{"formula": "monoclinic Sr3La4O9 (strontium lanthanum oxide)", "sg": "#9", "case": "(201) face, top layer La, then 2 O and LaO, from the bulk band edges", "xc": "DFT-HSE06", "ionization energy [eV]": 4.5}
{"formula": "tetragonal Gd2NiO4 (gadolinium nickel oxide)", "sg": "#139", "case": "(101) face, top layer O, then Gd, from the bulk band edges", "xc": "DFT-HSE06", "ionization energy [eV]": 4.5}
{"formula": "triclinic TiSn4O10 (titanium tin oxide)", "sg": "#2", "case": "(012) face, top layer 5 O, then Ti2Sn3, from the bulk band edges", "xc": "DFT-HSE06", "ionization energy [eV]": 8.9}
{"formula": "orthorhombic Na2LiGaAs2 (sodium lithium gallium arsenide)", "sg": "#64", "case": "(010) face, top layer Na, then As, from the bulk band edges", "xc": "DFT-HSE06", "ionization energy [eV]": 3.0}
{"formula": "trigonal CsNO3(11-20)", "case": "top layer 2 O, then O and Cs3N2O, from the bulk band edges", "xc": "DFT-HSE06", "ionization energy [eV]": 7.3}
{"formula": "Na4Ga3Ge3O12Br", "sg": "P-43n", "case": "(211) surface, ending in half a plane of O over O, half a plane of Na, NaGaGeO (out of NaGaGeO2) and 2 O, from the bulk band edges", "xc": "DFT-HSE06", "ionization energy [eV]": 8.3}
{"formula": "monoclinic Zn2Ti3O8 (zinc titanium oxide)", "sg": "#12", "case": "(110) face, top layer O, then O and Zn, from the bulk band edges", "xc": "DFT-HSE06", "ionization energy [eV]": 7.7}
{"formula": "triclinic Y3AgO6 (yttrium silver oxide)", "sg": "#2", "case": "(01-1) face, top layer a half layer of AgO2, then Y, from the bulk band edges", "xc": "DFT-r2SCAN", "ionization energy [eV]": 6.0}
{"formula": "monoclinic Cu2ZnSiSe3S(11-1)", "sg": "#8", "case": "top layer a half layer of Zn, then Se, from the bulk band edges", "xc": "DFT-r2SCAN", "ionization energy [eV]": 4.9}
{"formula": "triclinic Hf2MoO6 (hafnium molybdenum oxide)", "sg": "#2", "case": "(012) face, top layer O, then O and Hf2MoO2, from the bulk band edges", "xc": "r²SCAN+U", "ionization energy [eV]": 6.4}
{"formula": "monoclinic Sr3Fe2WO9 (strontium iron tungsten oxide)", "sg": "#12", "case": "(110) face, top layer a half layer of Fe, then O (out of SrO3), a half layer of Fe, SrO2 (out of SrO3), a half layer of Fe and SrO, from the bulk band edges", "xc": "r²SCAN+U", "ionization energy [eV]": 4.4}
{"formula": "BaBi2S4", "sg": "Cmcm", "case": "(130) surface, ending in BaS over 2 S, from the bulk band edges", "xc": "r²SCAN+rVV10", "ionization energy [eV]": 4.7}
{"formula": "rhombohedral CdGa4Sb4S(01-120)", "sg": "#160", "case": "top layer Ga4Sb4, then CdS, from the bulk band edges", "xc": "DFT-HSE06", "ionization energy [eV]": 4.8}
{"formula": "orthorhombic Mg2GaPN4(230)", "sg": "#31", "case": "top layer MgGa (out of Mg4Ga2P2N4), then N, N, Mg3GaP2N4 (out of Mg4Ga2P2N4) and N, from the bulk band edges", "xc": "DFT-r2SCAN", "ionization energy [eV]": 4.5}
{"formula": "monoclinic K2NaCo(CN)6(010)", "sg": "#14", "case": "top layer N, then CN and C, from the bulk band edges", "xc": "DFT-HSE06", "ionization energy [eV]": 9.4}
{"formula": "Sr2Ti6O13", "sg": "C2/m", "case": "(20-1) surface, ending in O over O and Sr, from the bulk band edges", "xc": "r²SCAN+U", "ionization energy [eV]": 3.6}
{"formula": "monoclinic Ba6As2PN(011)", "sg": "#14", "case": "top layer a half layer of Ba, then Ba, from the bulk band edges", "xc": "DFT-HSE06", "ionization energy [eV]": 3.0}
{"formula": "tetragonal Zn4O3S(110)", "sg": "#121", "case": "top layer Zn2OS, then Zn, from the bulk band edges", "xc": "DFT-HSE06", "ionization energy [eV]": 7.3}
{"formula": "triclinic MgFe(CO3)2(011)", "sg": "#2", "case": "top layer 2 O, then MgFeC2O2, from the bulk band edges", "xc": "r²SCAN+U", "ionization energy [eV]": 6.0}
{"formula": "monoclinic BiS2 (bismuth sulfide)", "sg": "#12", "case": "(001) face, top layer S, then S and Bi, from the bulk band edges", "xc": "DFT-HSE06", "ionization energy [eV]": 6.2}
{"formula": "Mn2GeS4", "sg": "Pnma", "case": "(100) surface, ending in Mn over 2 S, from the bulk band edges", "xc": "DFT-r2SCAN", "ionization energy [eV]": 5.9}
{"formula": "orthorhombic Y2Se2S(011)", "sg": "#71", "case": "top layer Se, then Y, from the bulk band edges", "xc": "r²SCAN+rVV10", "ionization energy [eV]": 5.9}
{"formula": "rhombohedral CrGeTe3(0001)", "sg": "#148", "case": "top layer 3 Te, then Ge, from the bulk band edges", "xc": "DFT-HSE06", "ionization energy [eV]": 5.4}
{"formula": "GaAl2N3", "sg": "Cm", "case": "(101) surface, ending in Al3N3 over Ga2AlN3, from the bulk band edges", "xc": "DFT-r2SCAN", "ionization energy [eV]": 6.1}
{"formula": "monoclinic Cu2HgSiTeS3(110)", "sg": "#8", "case": "top layer a half layer of Hg, then Te, from the bulk band edges", "xc": "DFT-HSE06", "ionization energy [eV]": 5.0}
{"formula": "monoclinic Ca2CuF8 (calcium copper fluoride)", "sg": "#12", "case": "(110) face, top layer F, then Ca, from the bulk band edges", "xc": "DFT-r2SCAN", "remark": "The electron affinity lies outside the usual range, so it may be wrong", "ionization energy [eV]": 7.5}
{"formula": "tetragonal Cd2SnGeP4(101)", "sg": "#82", "case": "top layer a half layer of P, then Cd, P and Sn, from the bulk band edges", "xc": "DFT-r2SCAN", "ionization energy [eV]": 4.8}
{"formula": "Cu10Hg3Zn2Sn5S20", "sg": "C2", "case": "(001) surface, ending in half a plane of Hg over S, Cu, S, Sn, S, Cu, S, Hg, S, Cu, S, Sn and S, from the bulk band edges", "xc": "DFT-HSE06", "ionization energy [eV]": 5.5}
{"formula": "monoclinic SrCa(O2)2(100)", "sg": "#5", "case": "top layer O, then a half layer of O and SrCa, from the bulk band edges", "xc": "DFT-HSE06", "ionization energy [eV]": 7.7}
{"formula": "La3MnGaS7", "sg": "P63", "case": "(11-20) surface, ending in La over LaS2, from the bulk band edges", "xc": "DFT-r2SCAN", "ionization energy [eV]": 4.0}
{"formula": "SmCuO2", "sg": "R-3m", "case": "(11-20) surface, ending in SmCuO2 over SmCuO2, from the bulk band edges", "xc": "DFT-r2SCAN", "remark": "4f levels left out", "ionization energy [eV]": 4.2}
{"formula": "monoclinic Y2CoF8 (yttrium cobalt fluoride)", "sg": "#12", "case": "(001) face, top layer F, then 2 F, from the bulk band edges", "xc": "r²SCAN+U", "ionization energy [eV]": 7.0}